Simulation summary

crystal & symmetry & lab value & method & result \\
\hline
RaSiO3 & P-1 & - & r²SCAN & density 5.80 g/cm³; energy above competing phases 31 meV/atom; cohesive energy 6.07 eV/atom \\
Y2FeAl3 & R-3m & - & r²SCAN & density 4.48 g/cm³; energy above competing phases 25 meV/atom; cohesive energy 4.37 eV/atom; states at Fermi level 0.77 per eV per atom \\
Sm2MgRh2 & Immm & - & r²SCAN & density 8.16 g/cm³; energy above competing phases -4 meV/atom; states at Fermi level 0.56 per eV per atom \\
CaZn2O3 & Immm & - & r2SCAN+rVV10 & density 5.33 g/cm³; energy above competing phases 98 meV/atom; cohesive energy 4.46 eV/atom \\
LiNiP3O9 & R3 & - & r2SCAN+U & density 2.53 g/cm³; energy above competing phases 51 meV/atom \\
Ti3InO & Pm-3m & - & r²SCAN & density 6.14 g/cm³; energy above competing phases 52 meV/atom; cohesive energy 5.10 eV/atom; states at Fermi level 0.64 per eV per atom \\
BaP2 & P21/c & - & r²SCAN & density 4.06 g/cm³; energy above competing phases -5 meV/atom; cohesive energy 3.94 eV/atom \\
ordered CdGe0.5Si0.5P2 & I-4 & - & r²SCAN & density 4.27 g/cm³; energy above competing phases 0 meV/atom; cohesive energy 3.26 eV/atom \\
Y2MnS4 & Cmc21 & density = 3.94 g/cm³ (MnY2S4 type) & r²SCAN & density 3.97 g/cm³; energy above competing phases 37 meV/atom; cohesive energy 5.33 eV/atom \\
ZrCrMn & Pm & - & r²SCAN & density 6.60 g/cm³; energy above competing phases 59 meV/atom; cohesive energy 4.16 eV/atom; states at Fermi level 0.69 per eV per atom \\
PbAl2O4 & Ama2 & PbAl2O4 (P21): density = 5640 kg/m³ & r²SCAN & density 5.42 g/cm³; energy above competing phases 6 meV/atom; cohesive energy 5.77 eV/atom \\
La3SnSi & Cmmm & - & r²SCAN & density 5.99 g/cm³; energy above competing phases 57 meV/atom; cohesive energy 4.70 eV/atom; states at Fermi level 0.69 per eV per atom \\
La2NiCoO6 & P21/c & - & r2SCAN+U & density 7.11 g/cm³; energy above competing phases -12 meV/atom \\
HfNi2B2 & C2/c & - & r²SCAN & density 10.14 g/cm³; energy above competing phases 128 meV/atom; cohesive energy 6.19 eV/atom; states at Fermi level 0.58 per eV per atom \\
MgZr2Ag & P4/mmm & - & r²SCAN & density 6.30 g/cm³; energy above competing phases 139 meV/atom; cohesive energy 3.96 eV/atom; states at Fermi level 0.73 per eV per atom \\
Co4SnS8 & F-43m & - & r²SCAN & density 4.39 g/cm³; energy above competing phases 48 meV/atom; cohesive energy 3.99 eV/atom \\
Sr4Pd3P & Pmm2 & - & r²SCAN & density 5.32 g/cm³; energy above competing phases 50 meV/atom; cohesive energy 3.63 eV/atom; states at Fermi level 0.39 per eV per atom \\
chalcopyrite copper gallium disulfide & - & density = 4.35 g/cm³ (chalcopyrite) & r²SCAN & density 4.41 g/cm³; energy above competing phases -69 meV/atom; cohesive energy 3.86 eV/atom \\
chalcopyrite BeSiP2 & - & - & LAK & density 2.43 g/cm³; energy above competing phases -147 meV/atom \\
RbNi4Sb12 & Im-3 & - & r²SCAN & density 7.36 g/cm³; energy above competing phases 37 meV/atom; cohesive energy 3.09 eV/atom; states at Fermi level 0.65 per eV per atom \\
Th2C2Sb & C2/m & - & r²SCAN & density 9.20 g/cm³; energy above competing phases 9 meV/atom; cohesive energy 6.65 eV/atom; states at Fermi level 0.32 per eV per atom \\
magnesium iron hexahydride & Fm-3m & density = 2.72 g/cm³ & r²SCAN & density 2.88 g/cm³; energy above competing phases -132 meV/atom; cohesive energy 2.78 eV/atom \\
Ti3MoRh & I4mm & - & r²SCAN & density 7.35 g/cm³; energy above competing phases 35 meV/atom; cohesive energy 5.44 eV/atom; states at Fermi level 1.07 per eV per atom \\
MnC6O2N6H8 & C2/m & - & r2SCAN+rVV10 & density 1.66 g/cm³; energy above competing phases 295 meV/atom; cohesive energy 4.66 eV/atom \\